Crystal; System; Theory; Remark; Ru 3d5/2 core-electron binding energy (CEBE) from EF on a scale anchored to one measured line [eV]; ΔBE(Ru 3d5/2) vs. the substrate peak [eV]
bare Ru(0001); "surface Ru atom (bonded to 9 Ru, and to O of the adsorbate; 0.1 Å above the adsorbate-free surface's top heavy atom; one of 2 alike) beside the adsorbed product of the step MoO2Cl2 → MoO2Cl* + Cl*, coverage 0.99 per nm²"; RPBE ΔSCF on r²SCAN+rVV10 geometries; "its lab check passed, but had no case like this; the product may have lower forms"; 279.90; -0.09